DFT results

- PtS2 (001) surface in Pnnm, 7.4 Å thin film: DFT-PBEsol electron affinity (EA) 4.4 eV
- Pt4GeSi3 in P21/m, Ag substituting for Pt (next to 2 Ge, 4 Pt and 4 Si), 12.5% Ag: TPSS DOS near EF (about ±0.4 eV) 0.292 states/eV per atom
- Au, (111) thin film, roughly 12 Å in thickness, outermost Au sites occupied by Al: DFT-r2SCAN DOS near EF (about ±0.2 eV) 0.382 states/eV per atom
- SnGe5N8 in I-4: DFT-PBEsol direction-averaged optical dielectric constant 6.191, zero-frequency electronic refractive index (directional average) 2.488
- Al2PAs in R3m, V_P (q = 0) (site 2 of 2), 32-atom supercell: PBE+D3(BJ) (remark: doubtful) M_tot per cell 0.119 μB, maximum local spin moment 0.032 μB
- In3Ga2AlN6 in Cm, S_N (next to 3 Ga and 1 In), substitution level 1/18: DFT-PBE calculated widest gap in the density of states around EF 0.488 eV, calculated highest occupied to lowest unoccupied eigenvalue gap 0.000 eV
- Pb2ZrTiO6 in Imm2: DFT-r2SCAN calculated widest gap in the density of states around EF 2.837 eV, calculated highest occupied to lowest unoccupied eigenvalue gap 2.837 eV
- wurtzite MgTe (10-10) surface, 4.0 Å thin film: LAK E_vac − E_VBM 6.0 eV
- CoAg3 in Pm-3m: r2SCAN+rVV10 net spin moment 0.5 Bohr magnetons per atom
- SnSi2Ge3 in Cm, Sn_Ge (q = 0) (next to 2 Si and 2 Sn), 30-atom supercell: DFT-PBEsol mean radial displacement of the defect's first coordination shell (positive outward) 0.129 Å, max. displacement of host atoms 0.130 Å
- TiCo2Hg (110) surface in Fm-3m, 8.6 Å thin film: RPBE calculated E_gap 0.0 eV
- MoSSe in P3m1, sheet, 2 layers: r2SCAN+rVV10 E_vac − E_VBM 6.0 eV